Computed values

GGA-PBEsol predicts that Mn3Sn2 (Pnma) has a magnetic moment of 1.32 μB per atom.